Compound & Symmetry & measured & Functional & Remark & Result \\
\hline
CeNiIn2 & Cmcm & - & r²SCAN & - & largest atomic magnetic moment 1.03 μB; magnetisation μ$_{0M}$ 0.16 T; modulus of the electron spin polarization P(E$_F$) 0.00 %; ferromagnetic stabilization energy relative to the lowest competing magnetic order 4 meV per magnetic atom \\
monoclinic Mg$_{10}$Ni$_5$O$_{21}$Sc$_4$ & #15 & - & r²SCAN+U & - & largest atomic magnetic moment 1.68 μB; magnetisation μ$_{0M}$ 0.00 T; ferromagnetic stabilization energy relative to the lowest competing magnetic order -34 meV per magnetic atom \\
orthorhombic MnNi & #74 & - & r²SCAN & - & largest atomic magnetic moment 3.76 μB; magnetisation μ$_{0M}$ 0.00 T; modulus of the electron spin polarization P(E$_F$) 0.00 %; ferromagnetic stabilization energy relative to the lowest competing magnetic order -10 meV per magnetic atom \\
hexagonal MnSn & #191 & - & r²SCAN & - & largest atomic magnetic moment 3.54 μB; magnetisation μ$_{0M}$ 0.00 T; modulus of the electron spin polarization P(E$_F$) 0.00 %; ferromagnetic stabilization energy relative to the lowest competing magnetic order -45 meV per magnetic atom \\
tetragonal GeO$_3$Sc$_2$Sr$_2$ & #129 & - & r²SCAN & the magnetic order is undecided & largest atomic magnetic moment 0.11 μB; magnetisation μ$_{0M}$ 0.01 T; modulus of the electron spin polarization P(E$_F$) 30 %; ferromagnetic stabilization energy relative to the lowest competing magnetic order 3 meV per magnetic atom \\
1T-FeTe2 & P-3m1 & - & r²SCAN+rVV10 & - & largest atomic magnetic moment 2.72 μB; magnetisation μ$_{0M}$ 0.00 T; modulus of the electron spin polarization P(E$_F$) 0.00 %; ferromagnetic stabilization energy relative to the lowest competing magnetic order -85 meV per magnetic atom \\
monoclinic BeGe$_{47}$Ti$_{47}$V & #6 & - & r²SCAN & the magnetic order is undecided & largest atomic magnetic moment 0.50 μB; magnetisation μ$_{0M}$ 0.00 T; modulus of the electron spin polarization P(E$_F$) 1 % \\
CoSn3O7 & P-1 & - & r²SCAN & - & largest atomic magnetic moment 2.48 μB; magnetisation μ$_{0M}$ 0.00 T; ferromagnetic stabilization energy relative to the lowest competing magnetic order -6 meV per magnetic atom \\
orthorhombic GeMoO$_4$ & #65 & - & r²SCAN+U & - & largest atomic magnetic moment 1.06 μB; magnetisation μ$_{0M}$ 0.00 T; ferromagnetic stabilization energy relative to the lowest competing magnetic order -159.4 meV per magnetic atom \\
Cd2Al4Cr3Te12 & P-3m1 & - & r²SCAN+rVV10 & the magnetic order is undecided & largest atomic magnetic moment 3.35 μB; magnetisation μ$_{0M}$ 0.20 T; modulus of the electron spin polarization P(E$_F$) 85 %; ferromagnetic stabilization energy relative to the lowest competing magnetic order 0.0 meV per magnetic atom \\
MnNi2 & C2/m & - & r²SCAN & - & largest atomic magnetic moment 3.56 μB; magnetisation μ$_{0M}$ 0.98 T; modulus of the electron spin polarization P(E$_F$) 30 %; ferromagnetic stabilization energy relative to the lowest competing magnetic order -17 meV per magnetic atom \\
monoclinic Mn$_4$O$_{24}$P$_6$Sr & #4 & - & r²SCAN+U & - & largest atomic magnetic moment 2.61 μB; magnetisation μ$_{0M}$ 0.00 T; ferromagnetic stabilization energy relative to the lowest competing magnetic order -5 meV per magnetic atom \\
Fe5Sn2B & I4/mcm & - & r²SCAN & - & largest atomic magnetic moment 2.59 μB; magnetisation μ$_{0M}$ 1.32 T; modulus of the electron spin polarization P(E$_F$) 46 %; ferromagnetic stabilization energy relative to the lowest competing magnetic order 15 meV per magnetic atom \\
Ni5Cu8Te2 & Amm2 & - & r²SCAN & the magnetic order is undecided & largest atomic magnetic moment 0.15 μB; magnetisation μ$_{0M}$ 0.02 T; modulus of the electron spin polarization P(E$_F$) 8 %; ferromagnetic stabilization energy relative to the lowest competing magnetic order 1 meV per magnetic atom \\
ScCo6Ge6 & P6/mmm & - & r²SCAN & the magnetic order is undecided & largest atomic magnetic moment 0.38 μB; magnetisation μ$_{0M}$ 0.00 T; modulus of the electron spin polarization P(E$_F$) 0.00 %; ferromagnetic stabilization energy relative to the lowest competing magnetic order 0.0 meV per magnetic atom \\
MnZrN & P4/nmm & - & r²SCAN & - & largest atomic magnetic moment 3.07 μB; magnetisation μ$_{0M}$ 0.00 T; modulus of the electron spin polarization P(E$_F$) 0.00 %; ferromagnetic stabilization energy relative to the lowest competing magnetic order -23 meV per magnetic atom \\
cobalt aluminum oxide spinel & - & ordered moment = 1.9 μB (spinel, for Co, collinear, along [001]) & r²SCANh & - & largest atomic magnetic moment 2.48 μB; magnetisation μ$_{0M}$ 0.00 T; ferromagnetic stabilization energy relative to the lowest competing magnetic order -13 meV per magnetic atom \\
Cu15In8Al8RhS32 & P2 & - & r²SCANh & - & largest atomic magnetic moment 1.27 μB; magnetisation μ$_{0M}$ 0.02 T \\
Cr3ZnN & P-4m2 & - & r²SCAN & - & largest atomic magnetic moment 2.52 μB; magnetisation μ$_{0M}$ 0.00 T; modulus of the electron spin polarization P(E$_F$) 0.00 %; ferromagnetic stabilization energy relative to the lowest competing magnetic order -276 meV per magnetic atom \\
tetragonal GdO$_6$Rb$_3$Sc$_2$ & #122 & - & HSE & the magnetic order is undecided & largest atomic magnetic moment 6.81 μB; magnetisation μ$_{0M}$ 0.33 T; ferromagnetic stabilization energy relative to the lowest competing magnetic order 0.0 meV per magnetic atom \\
tetragonal CoSiY & #129 & - & r²SCAN & - & largest atomic magnetic moment 0.93 μB; magnetisation μ$_{0M}$ 0.00 T; modulus of the electron spin polarization P(E$_F$) 0.00 %; ferromagnetic stabilization energy relative to the lowest competing magnetic order -17 meV per magnetic atom \\
cubic Cu$_6$Ni$_2$O$_7$ & #225 & - & r²SCAN & - & largest atomic magnetic moment 1.59 μB; magnetisation μ$_{0M}$ 0.28 T; modulus of the electron spin polarization P(E$_F$) 57 % \\
Mg24CrV5O30 & P-1 & - & r²SCAN+U & the magnetic order is undecided & largest atomic magnetic moment 3.11 μB; magnetisation μ$_{0M}$ 0.02 T; ferromagnetic stabilization energy relative to the lowest competing magnetic order -39 meV per magnetic atom \\
trigonal GdKO$_{16}$Sn$_{12}$Sr$_2$ & #143 & - & r²SCAN & the magnetic order is undecided & largest atomic magnetic moment 6.89 μB; magnetisation μ$_{0M}$ 0.14 T; ferromagnetic stabilization energy relative to the lowest competing magnetic order 0.0 meV per magnetic atom \\